Computed values

crystal & case & functional & remark & core-level Sb 3d5/2 binding-energy shift (relative to Sb bonded to 3 O in gaseous Sb(OEt)3) [eV] & final-state (screening) part of the Sb 3d5/2 shift (relative to Sb bonded to 3 O in gaseous Sb(OEt)3) [eV] \\
\hline
silanol-terminated SiO$_2$ (α-cristobalite, (101) face) with 4.9 single ≡Si–OH sites per nm² & Sb atom (in C4H10O2Sb; bonded to 2 O, and to O of the surface) of the adsorbed product of the step O-H* + Sb(OEt)3 → O-Sb(OEt)2* + EtOH, 0.61 nm⁻² coverage & r2SCAN ΔSCF on r2SCAN+rVV10 geometries & not checked against measurements; the product may have lower forms; less sure, as electrons probably drifted into a level that the hole pulls down & 0.23 & -0.55 \\